| Compound | Symmetry | Case | Functional | Remark | Net p spin on the atom (in its PAW sphere) [electrons] |
|---|---|---|---|---|---|
| baddeleyite-type hafnia | - | Ta dopant on a Hf site adjacent to a Sc dopant on a Hf site, charge +1, spin 1/2, about C1 symmetry, nucleus: O with 2 Hf at 2.03 to 2.11 Å and 1 Sc at 2.05 Å, 2.77 Å from the atom with the most spin | HSE06 | - | 0.032 |
| baddeleyite (zirconium dioxide) | - | O vacancy adjacent to a Ga dopant on a Zr site, charge 0, spin 1/2, on the O site with 3 Zr at a mean 2.09 Å, about C1 symmetry, nucleus: O with 4 Zr at 2.11 to 2.28 Å, 4.97 Å from the atom with the most spin | HSE06 | this charge is never the stable one | 0.003 |
| monoclinic gallium(III) oxide | - | In dopant on a Ga site adjacent to a Be dopant on a Ga site, charge 0, spin 1/2, on the Ga site with 4 O at a mean 1.84 Å and the Ga site with 6 O at a mean 2.00 Å, about C1 symmetry, nucleus: O with 3 Ga at 1.83 to 1.95 Å, 2.96 Å from the atom with the most spin | HSE06 | - | 0.015 |
| quartz (silica) | P3$_{2}$21 | Cu interstitial defect adjacent to a S dopant on an O site, charge 0, spin 1/2, about C1 symmetry, nucleus: O with 2 Si at 1.64 Å and 1 Cu at 2.15 Å, 2.15 Å from the atom with the most spin | HSE06 | this charge is never the stable one | 0.004 |
| wurtzite aluminum nitride | - | Si dopant on an Al site adjacent to an O dopant on a N site, charge +1, spin 1/2, about Cs symmetry, nucleus: N with 1 Si at 1.78 Å and 3 Al at 1.91 to 1.95 Å, 1.78 Å from the atom with the most spin | HSE06 | this charge is never the stable one | 0.043 |
| alpha-aluminum oxide | R$\bar{3}$c | Cu interstitial defect adjacent to a Ca dopant on an Al site, charge +1, spin 1/2, about C1 symmetry, nucleus: O with 4 Al at 1.93 to 2.10 Å and 1 Cu at 2.02 Å, 2.02 Å from the atom with the most spin | HSE06 | - | 0.027 |